First-principles data

## monoclinic Zr2V2C3(201) (C2/m, #12)
r²SCAN results
surface energy σ: 2.37 J m-2

## KTlTe (Pnma), (210) surface
r²SCAN+rVV10 results
remark: perhaps lowered by a distortion
surface energy σ: 0.28 J m-2

## MgS2 (Pa-3), (100) surface
r²SCAN results
surface energy σ: 0.48 J m-2

## trigonal Pt2Ga2Ge(02-21) (P-3m1, #164)
r²SCAN results
remark: perhaps lowered by a distortion
surface energy σ: 0.66 J m-2

## rhombohedral Ru2Se3S(01-12) (R-3, #148)
r²SCAN+rVV10 results
remark: may be polar
surface energy σ: 1.62 J m-2

## BaLa2Hf(BO3)4 (P-1), (01-1) surface
r²SCAN results
surface energy σ: 0.64 J m-2

## orthorhombic TlCuHfS3(001) (Pnma, #62)
r²SCAN results
surface energy σ: 0.26 J m-2

## orthorhombic TiSi39C40(021) (Pmm2, #25)
r²SCAN results
remark: may be polar
surface energy σ: 3.87 J m-2

## rhombohedral Sc4As3Te(10-17) (R-3m, #166)
GGA-PBEsol results
surface energy σ: 1.02 J m-2

## HfSn2S4 (Pnma), (101) surface
r²SCAN+rVV10 results
surface energy σ: 0.34 J m-2

## monoclinic RbTeO3(10-1) (C2/c, #15)
r²SCAN results
surface energy σ: 0.32 J m-2

## triclinic KNaSb2Se4(011) (P1, #1)
r²SCAN+rVV10 results
surface energy σ: 0.24 J m-2

## Ni3AlTe2 (P63/mmc), (0001) surface, no spin
r²SCAN+rVV10 results
surface energy σ: 0.23 J m-2

## rhombohedral Sn4Sb(01-12) (R-3m, #166)
r²SCAN results
surface energy σ: 0.45 J m-2

## rhombohedral Mg3Si2Te6(10-11) (R-3, #148)
r²SCAN+rVV10 results
surface energy σ: 0.48 J m-2

## BaAg4Al (P-6m2), (21-31) surface
r²SCAN results
surface energy σ: 0.77 J m-2